{"compound": "wurtzite GaN", "space_group": "P63mc, no. 186", "system": "complex of F at an interstitial site and H at an interstitial site, charge +1, spin 1/2, about C1 symmetry, nucleus: Ga with 4 N at 1.90 to 1.94 Å, 1.9 Å from the atom with the most spin", "method": "HSE06 hybrid DFT", "remark": "a lower, rearranged state exists; the isotropic part lacks core polarization", "isotropic hyperfine parameter a(⁶⁹Ga) [MHz]": -83.2, "anisotropic part (A∥ − a_iso)/2 of the ⁶⁹Ga hyperfine interaction [MHz]": 3.43}